Simulation summary

When the neutral V_Ag defect (6-fold site) in LaAg5 (F-43m, no. 216) (supercell of 24 atoms) is calculated with PBEsol, the DOS within ~0.4 eV of EF is 0.490 states/eV per atom.
We ran r2SCAN on Rh2Ga5 (P-1) and found that its DOS within ~0.4 eV of EF is 0.206 states/eV per atom.
When Hf5TiN6 (R32, no. 155) is calculated with r²SCAN+SOC, the DOS within ~0.4 eV of EF is 0.268 states/eV per atom.
When the Pt_Ir defect in Mg3ZrIr4 (P4/mmm, no. 123) (substituted fraction x = 1/16) is calculated with HSEsol, the DOS within ~0.4 eV of EF is 0.254 states/eV per atom.
When the Pb_Li defect in MgLi3 (Pm-3m, no. 221) (substituted fraction x = 1/24) is calculated with r2SCAN, the DOS within ~0.4 eV of EF is 0.407 states/eV per atom.
When Ce2Cu2In (P4/mbm, no. 127) is calculated with r2SCAN (remark: doubtful: the average over energy may be far from the value at the Fermi level itself, and can even change the other way), the DOS within ~0.4 eV of EF is 3.564 states/eV per atom.
We ran HSE06 on a neutral Si vacancy (site 3 of 4) in Ti3Mo2Si3 (Amm2) (32-atom cell) and found that its DOS within ~0.4 eV of EF is 0.527 states/eV per atom.
When the neutral V_W defect in ZrW2MoS8 (Cm, no. 8) (supercell of 24 atoms) is calculated with GFN1-xTB (tight binding) (remark: doubtful: it relaxed to a cell whose proportions differ from the given one's by over 8%), the DOS within ~0.4 eV of EF is 0.452 states/eV per atom.
When Al substituting for Sn (4-fold site) in Ca2Pt4ZnSn3 (C222) (1 in 9) is calculated with BEEF-vdW, the DOS within ~0.4 eV of EF is 0.495 states/eV per atom.
When ZrPd5Ga (P4/mmm) is calculated with optPBE-vdW, the DOS within ~0.4 eV of EF is 0.204 states/eV per atom.
When Au substituting for Cu (site 3 of 3) in Sr5Cu3 (Fmmm) (1 in 12) is calculated with LDA, the DOS within ~0.4 eV of EF is 0.687 states/eV per atom.
We ran AM05 on Y2RuNi (P4/mmm, no. 123) and found that its DOS within ~0.4 eV of EF is 0.495 states/eV per atom.
When the Y_Gd defect in GdCoC (P4_2/mmc, no. 131) (x_Y = 12.5%) is calculated with r2SCAN, the DOS within ~0.4 eV of EF is 0.477 states/eV per atom, the spin polarization P close to the Fermi level is -26.33 %, the total spin moment ms of the cell is 57.56 μ_B and the largest atomic spin magnetic moment is 6.960 μ_B.
We ran vdW-DF-cx on the Ag_Pt defect in PtPdGe4 (R-3m, no. 166) (substituted fraction x = 1/4) and found that its DOS within ~0.4 eV of EF is 0.449 states/eV per atom.
We ran HSE12 on In substituting for Sn (site 1 of 5) in Sn5Ge11 (Cm) (1 in 15) and found that its DOS within ~0.4 eV of EF is 0.052 states/eV per atom.
We ran r2SCAN on the neutral F_i defect in InGa5N5Sb (P3m1, no. 156) (supercell of 36 atoms) and found that its DOS within ~0.4 eV of EF is 0.089 states/eV per atom.
When Hf4Co2SnSb (P-1, no. 2) is calculated with r²SCAN+rVV10, the DOS within ~0.4 eV of EF is 0.650 states/eV per atom and the Hf2CoSn–Hf2CoSb mixing energy (P21/m endmembers as reference) is 1.418 meV atom⁻¹.
We ran r²SCAN+rVV10 on the Se_S defect (site 3 of 3) in La3TiAlS7 (P6_3, no. 173) (substituted fraction x = 1/14) and found that its DOS within ~0.4 eV of EF is 0.163 states/eV per atom, its spin polarization P close to the Fermi level is 88.35 %, its total spin moment ms of the cell is 4 μ_B and its largest atomic spin magnetic moment is 1.309 μ_B.
When the Mn_Cr defect in CrRh2Sb (I4/mmm, no. 139) (substituted fraction x = 1/8) is calculated with PBEsol, the DOS within ~0.4 eV of EF is 0.607 states/eV per atom, the spin polarization P close to the Fermi level is -5.48 %, the total spin moment ms of the cell is 0.970 μ_B and the largest atomic spin magnetic moment is 3.733 μ_B.
We ran BEEF-vdW on PdIr2Si2 (C2/m, no. 12) and found that its DOS within ~0.4 eV of EF is 0.464 states/eV per atom.
When HfCuGe2 (P4/nmm, no. 129) is calculated with optPBE-vdW, the DOS within ~0.4 eV of EF is 0.371 states/eV per atom.
We ran HSE03 on the neutral V_Al defect in AlSnS2 (R-3m, no. 166) (supercell of 28 atoms) (remark: doubtful: the average over energy may be far from the value at the Fermi level itself, and can even change the other way) and found that its DOS within ~0.4 eV of EF is 0.062 states/eV per atom.
When Sr2Au4Ge3As (P-4m2, no. 115) is calculated with PBEsol, the DOS within ~0.4 eV of EF is 0.374 states/eV per atom.
When ScHfN2 (P4/mmm, no. 123) is calculated with LDA, the DOS within ~0.4 eV of EF is 0.224 states/eV per atom.
We ran r²SCAN+SOC on a neutral Pt vacancy (site 5 of 5) in NbMoPt14 (P4/mmm) (32-atom cell) and found that its DOS within ~0.4 eV of EF is 0.845 states/eV per atom.
We ran r2SCAN on Ta5Nb7 (Cmmm, no. 65) and found that its DOS within ~0.4 eV of EF is 1.336 states/eV per atom.
When the neutral V_Fe defect in CaLaFe2O6 (R32, no. 155) (supercell of 40 atoms) is calculated with HSE06 (remark: doubtful), the DOS within ~0.4 eV of EF is 0.067 states/eV per atom and the spin polarization P close to the Fermi level is 100 %.
We ran optPBE-vdW on MnCu3Al4 (P4/mmm) and found that its DOS within ~0.4 eV of EF is 0.385 states/eV per atom, its spin polarization P close to the Fermi level is -22.79 % and its largest atomic spin magnetic moment is 2.421 μ_B.
When the neutral V_O defect (next to 2 Ru) in Ba2TiRuO6 (P4/mmm, no. 123) (supercell of 40 atoms) is calculated with PBEsol, the DOS within ~0.4 eV of EF is 0.314 states/eV per atom, the spin polarization P close to the Fermi level is -6.07 %, the total spin moment ms of the cell is 2.738 μ_B and the largest atomic spin magnetic moment is 0.844 μ_B.
We ran HISS on Ni6AlCu (C2/m) and found that its DOS within ~0.4 eV of EF is 0.211 states/eV per atom, its spin polarization P close to the Fermi level is -4.11 % and its largest atomic spin magnetic moment is 0.937 μ_B.
We ran PBEsol on a neutral Cu interstitial in YCuAs2 (C2/m) (32-atom cell) and found that its DOS within ~0.4 eV of EF is 0.187 states/eV per atom.
When Mg2FeCu7In2 (P2_1, no. 4) (middle pair) is calculated with PBEsol, the DOS within ~0.4 eV of EF is 0.528 states/eV per atom, the spin polarization P close to the Fermi level is -20.92 %, the total spin moment ms of the cell is 5.19 μ_B and the largest atomic spin magnetic moment is 2.552 μ_B.